Simulation summary

Formula & System & Method & Remark & Result \\
\hline
gaseous V(NH2)3 & name: triamidovanadium & B2GP-PLYP-D3(BJ)//ωB97X-D3(BJ) & not checked against measurements; spin-contaminated & ionisation energy (vertical) 7.52 eV \\
gaseous Mn(OH)2 & name: dihydroxomanganese & ωB97M-V//ωB97X-D3(BJ) & not checked against measurements & ionisation energy (vertical) 9.95 eV; adiabatic ionisation energy 9.26 eV; vertical electron affinity 0.72 eV; AEA 0.86 eV; anion VDE 0.99 eV \\
gaseous GeCl2(OiPr) & name: dichloro(isopropoxo)germanium & ωB97M-V//ωB97X-D3(BJ) & not checked against measurements & ionisation energy (vertical) 8.98 eV; vertical electron affinity 2.42 eV; AEA 3.59 eV; anion VDE 4.39 eV \\
gaseous GaMe2Ph & name: dimethyl(phenyl)gallium & PBE0-D3(BJ)//ωB97X-D3(BJ) & not checked against measurements & ionisation energy (vertical) 8.92 eV; adiabatic ionisation energy 8.30 eV; AEA 0.13 eV; anion VDE 0.88 eV \\
gaseous dmp & name: 3-dimethylaminopropyl radical & PBE0-D3(BJ)//ωB97X-D3(BJ) & not checked against measurements & ionisation energy (vertical) 7.77 eV; adiabatic ionization energy (rearranged cation) 5.04 eV; anion VDE 0.33 eV \\
gaseous SnH3(NCO) & name: trihydrido(isocyanato)tin & CCSD(T)//ωB97X-D3(BJ) & not checked against measurements & ionisation energy (vertical) 10.62 eV; adiabatic ionisation energy 10.18 eV; AEA 0.52 eV; anion VDE 2.30 eV \\
gaseous Ir(NMe2) & name: (dimethylamido)iridium & B2GP-PLYP-D3(BJ)//ωB97X-D3(BJ) & not checked against measurements & ionisation energy (vertical) 7.51 eV \\
gaseous Se(SH)2 & name: bis(sulfanyl)selenium & B2GP-PLYP-D3(BJ)//ωB97X-D3(BJ) & not checked against measurements & ionisation energy (vertical) 9.36 eV; adiabatic ionisation energy 8.52 eV; AEA 1.19 eV; anion VDE 2.42 eV \\
gaseous GaMe3(PH3) & name: trimethyl(phosphine)gallium & PBE0-D3(BJ)//ωB97X-D3(BJ) & not checked against measurements & ionisation energy (vertical) 8.76 eV; adiabatic ionisation energy 7.83 eV \\
gaseous SiH(NEt2)2 & name: bis(diethylamido)hydridosilicon & PBE0-D3(BJ)//ωB97X-D3(BJ) & not checked against measurements & ionisation energy (vertical) 6.50 eV; adiabatic ionisation energy 5.27 eV; vertical electron affinity 0.17 eV; AEA 0.97 eV; anion VDE 1.77 eV \\
gaseous SnH2(iPr) & name: dihydrido(isopropyl)tin & PBE0-D3(BJ)//ωB97X-D3(BJ) & not checked against measurements & ionisation energy (vertical) 7.62 eV; adiabatic ionisation energy 6.91 eV; vertical electron affinity 1.12 eV; AEA 1.72 eV; anion VDE 2.10 eV \\
gaseous HfHF3 & name: trifluorohydridohafnium & ωB97M-V//ωB97X-D3(BJ) & not checked against measurements & ionisation energy (vertical) 12.16 eV; adiabatic ionisation energy 11.15 eV; AEA 0.21 eV; anion VDE 1.59 eV \\
gaseous ReH3 & name: rhenium trihydride & PBE0-D3(BJ)//ωB97X-D3(BJ) & not checked against measurements; a ground state's spin is unsure & ionisation energy (vertical) 8.93 eV; adiabatic ionisation energy 7.72 eV; vertical electron affinity 1.27 eV \\
gaseous Ru(EtCp)Me(CO)2 & name: dicarbonyl(ethylcyclopentadienyl)(methyl)ruthenium & r²SCAN-D4//ωB97X-D3(BJ) & not checked against measurements & ionisation energy (vertical) 7.96 eV; adiabatic ionisation energy 7.63 eV; AEA 0.33 eV; anion VDE 1.09 eV \\
gaseous SiH3(OiPr) & name: isopropoxysilane & ωB97M-V//ωB97X-D3(BJ) & not checked against measurements & ionisation energy (vertical) 10.25 eV; adiabatic ionisation energy 9.67 eV \\
gaseous IrF2(OH) & name: difluoro(hydroxo)iridium & CCSD(T)//ωB97X-D3(BJ) & not checked against measurements & ionisation energy (vertical) 10.50 eV; adiabatic ionisation energy 9.82 eV; vertical electron affinity 2.19 eV; AEA 2.64 eV; anion VDE 3.02 eV \\
gaseous ZnMe(SiCl3) & name: methyl(trichlorosilyl)zinc & ωB97M-V//ωB97X-D3(BJ) & not checked against measurements & ionisation energy (vertical) 9.53 eV; adiabatic ionisation energy 8.98 eV; AEA 0.67 eV; anion VDE 1.59 eV \\
gaseous Se(SiH3)Cl & name: chloro(silyl)selenium & CCSD(T)//ωB97X-D3(BJ) & not checked against measurements & ionisation energy (vertical) 9.25 eV; adiabatic ionisation energy 9.00 eV; vertical electron affinity 0.51 eV; AEA 1.90 eV; anion VDE 3.26 eV \\
gaseous BeMe & name: methylberyllium & CCSD(T)//ωB97X-D3(BJ) & not checked against measurements & ionisation energy (vertical) 7.86 eV; adiabatic ionisation energy 7.85 eV; vertical electron affinity 0.63 eV; AEA 0.67 eV; anion VDE 0.66 eV \\
gaseous Ru(OH)2 & name: dihydroxoruthenium & ωB97M-V//ωB97X-D3(BJ) & not checked against measurements & ionisation energy (vertical) 9.08 eV; vertical electron affinity 1.39 eV; AEA 1.57 eV; anion VDE 1.69 eV \\
gaseous IrOBr4 & name: tetrabromooxoiridium & CCSD(T)//ωB97X-D3(BJ) & not checked against measurements; lacks the spin-orbit correction & ionisation energy (vertical) 9.72 eV \\
gaseous AsH(CF3) & name: hydrido(trifluoromethyl)arsenic & r²SCAN-D4//ωB97X-D3(BJ) & not checked against measurements & ionisation energy (vertical) 10.00 eV; adiabatic ionization energy (rearranged cation) 8.82 eV; vertical electron affinity 1.70 eV; AEA 1.85 eV; anion VDE 1.94 eV \\
gaseous BCl3(NCMe) & name: (acetonitrile)trichloroboron & CCSD(T)//ωB97X-D3(BJ) & not checked against measurements & ionisation energy (vertical) 10.24 eV; adiabatic ionisation energy 9.72 eV; AEA 1.28 eV; anion VDE 2.85 eV \\
gaseous Zn(SH)2 & name: bis(sulfanyl)zinc & B2GP-PLYP-D3(BJ)//ωB97X-D3(BJ) & not checked against measurements & ionisation energy (vertical) 9.78 eV; adiabatic ionisation energy 9.58 eV; AEA 0.64 eV; anion VDE 1.73 eV \\
gaseous BMe2(OSiMe3) & name: dimethyl(trimethylsiloxy)borane & ωB97M-V//ωB97X-D3(BJ) & not checked against measurements & ionisation energy (vertical) 9.79 eV; adiabatic ionisation energy 9.04 eV \\
gaseous MoEtCl4 & name: tetrachloro(ethyl)molybdenum & r²SCAN-D4//ωB97X-D3(BJ) & not checked against measurements & ionisation energy (vertical) 8.37 eV; adiabatic ionization energy (rearranged cation) 7.90 eV; vertical electron affinity 2.89 eV; AEA 3.40 eV; anion VDE 3.46 eV \\
gaseous SiMe3(NH2) & name: aminotrimethylsilane & PBE0-D3(BJ)//ωB97X-D3(BJ) & not checked against measurements & ionisation energy (vertical) 8.98 eV; adiabatic ionisation energy 8.55 eV \\
gaseous AsI & name: arsenic monoiodide & CCSD(T)//ωB97X-D3(BJ) & not checked against measurements & ionisation energy (vertical) 8.37 eV; adiabatic ionisation energy 8.38 eV; AEA 1.50 eV \\
gaseous GaEt2 & name: diethylgallium & ωB97M-V//ωB97X-D3(BJ) & not checked against measurements & ionisation energy (vertical) 6.78 eV; adiabatic ionisation energy 5.76 eV; vertical electron affinity 0.65 eV; AEA 1.06 eV; anion VDE 1.31 eV \\
gaseous Mg(NH2)(NEt2) & name: amido(diethylamido)magnesium & PBE0-D3(BJ)//ωB97X-D3(BJ) & not checked against measurements & ionisation energy (vertical) 7.18 eV; adiabatic ionisation energy 6.92 eV; AEA 0.26 eV; anion VDE 0.98 eV \\
gaseous SiCl3(O2CH) & name: trichloro(formato)silane & ωB97M-V//ωB97X-D3(BJ) & not checked against measurements & ionisation energy (vertical) 11.42 eV; adiabatic ionisation energy 10.58 eV; AEA 0.74 eV; anion VDE 3.09 eV \\
gaseous SnH3Br & name: bromotrihydridotin & r²SCAN-D4//ωB97X-D3(BJ) & not checked against measurements & ionisation energy (vertical) 10.20 eV; adiabatic ionisation energy 10.00 eV; AEA 0.85 eV; anion VDE 2.24 eV \\